HSE06 hybrid DFT gives an interstitial Pt atom in cubic lanthanum oxide (#206) (atoms exchanged with reservoirs of the pure elements) (remark: a lower state may be missing; the guest may have taken a host atom's site; a hybrid suits this metal reservoir poorly; not checked against measurements) a defect formation energy at the valence band maximum (q = -2) of 10.23 eV.